Task: estimate the PBEsol on r2SCAN geometries result for vacancy-mediated Hf diffusion in Re in P63/mmc, hexagonal (substituting for Re, as a complex with a vacant Re site) (remark: not checked against measurements).
Answer: migration barrier within the (001) plane 1.76 eV, upper bound on the barrier to 3D long-range migration, E_m 1.88 eV, highest transition-state energy among the impurity hops, referenced to the ground-state impurity–vacancy complex 0.15 eV and solute–vacancy binding enthalpy at 0 K (positive when the pair is bound) 0.54 eV

Task: estimate the TASK on r2SCAN geometries result for 3C-SiC (F-43m) with Cd on 1.56% of the Si sites (7.6×10²⁰ cm⁻³) (periodic array of neutral dopants, at the undoped r2SCAN lattice, no spin-orbit coupling) (remark: not checked against measurements; the valence band edge is ill-defined).
Answer: calculated centroid of the lowest minority-spin in-gap impurity band above the VBM 0.36 eV, calculated minimum energy of the lowest spin-minority impurity band in the band gap, measured from the valence band maximum 0.18 eV, calculated maximum energy of the lowest minority-spin defect band in the gap above the valence band edge 0.84 eV, filling of the lowest minority-spin dopant-induced band in the energy gap 92 %, Cd contribution to the lowest impurity band within the band gap, minority-spin channel 20 % and contribution of the neighbors of Cd to the lowest minority-spin impurity band in the gap 41 %

Task: estimate the DFT-r2SCAN result for a Ga atom (bonded to 5 O; to 4 O without the defect; 2.48 Å from the defect) at interstitial H (charge +1; as a hydroxyl; nearest metals Ga at 2.4 Å, Ga at 2.5 Å, Ga at 2.8 Å, Ga at 3.0 Å and Ga at 3.1 Å) in amorphous Ga2O3 (remark: such values missed their lab check; a learned potential made the glass; includes a lasting rearrangement of the glass).
Answer: ⁷¹Ga quadrupolar coupling constant C_Q -27.1 MHz and quadrupole asymmetry parameter η 0.31

Task: estimate the RPBE//rev-vdW-DF2 result for the reaction SiHCl3* → SiHCl2* + Cl* on Co/Si-terminated CoSi(100) precovered with 1.9 (Cp) per nm² (1.56 nm² cell) (remark: DFT didn't follow the whole path; the reactant is unbound in this method, so this means little).
Answer: forward activation barrier from the adsorbed reactant 0.53 eV

Task: estimate the HSE06 ΔSCF result for a Ga atom (bonded to 3 N at 1.95 to 2.07 Å and 1 Si at 2.40 Å; 1.8 Å from the defect's centre; 0.6 Å into the Al0.25Ga0.75N from the interface at the metal face (0001) of Al0.25Ga0.75N) at an N vacancy (charge -1; 1.2 Å into the amorphous Si3N4 from the interface at the metal face (0001) of Al0.25Ga0.75N) in a stack of Si3N4/Al0.25Ga0.75N structure with polar interfaces (remark: atoms' shifts narrowly missed their lab check; one small model of the interface).
Answer: ΔBE (Ga 2p, same atom, with defect minus without) -0.48 eV

Task: estimate the rev-vdW-DF2 result for Al(C2H5)3* → Al(C2H5)2* + C2H5* on the (111) face of Al3Sc, Al/Sc-terminated, with 3.4 N(CH3)2 nm⁻² preadsorbed (surface cell area 1.16 nm²) (remark: this method missed its lab check on clean surfaces' barriers; the layer rearranges into a higher form than its reference, and a lower one may exist; it binds differently on the clean surface).
Answer: transition-state energy relative to that on the clean surface, both referenced to the gas phase 1.45 eV

Task: estimate the rev-vdW-DF2 result for CHCHCCHCHCHO* → CHCHCCHCHCO* + H* on Rh(100).
Answer: stretched C-H bond length in the TS geometry (bond breaking) 1.49 Å, transition-state imaginary-mode wavenumber with immobile slab atoms, sign dropped 679 cm⁻¹, q_Bader(ads) at the TS -0.88 e and zero-point energy correction to the forward activation energy -0.11 eV

Task: estimate the PBEsol with a finer k-mesh on r2SCAN+rVV10 geometries result for a shorted metal-ferroelectric-metal structure of Pca2_1 Hf0.5Zr0.5O2(001) with Ti-terminated TiN(111) as top and bottom electrodes (8 cation planes thick, ordered alloy, rock-salt TiN strained to fit the film, abrupt single-domain model, polarization counted from cubic fluorite, with La in place of all the outermost cations and 1/2 O removed for each outermost cation at its top interface, polarized away from the top interface) (remark: the same calculation in HSE06 missed its lab check; the film became distorted at an interface).
Answer: φ_Bn at the interface where P points from the electrode into the film 1.60 eV, conduction-band offset from the electrode Fermi level (P toward the interface) 0.25 eV, depth of the valence-band maximum below the electrode Fermi level (P away from the interface) 2.42 eV and Φ_p (P pointing toward the interface) 3.77 eV